hybrid DFT (HSE06) run on wurtzite GaN (space group P63mc), Ca on Ga's site next to Ge on Ga's site, charge +1, spin 1/2, about C1 symmetry, nucleus: Ga with 4 N at 1.92 to 1.96 Å, 1.96 Å from the atom with the most spin, the higher in isotropic coupling's size of 2 such (remark: the isotropic part lacks core polarization) finished: A_iso(⁶⁹Ga) = -98.1 MHz, dipolar hyperfine coupling T(⁶⁹Ga) (A∥ = A_iso + 2T) = 1.34 MHz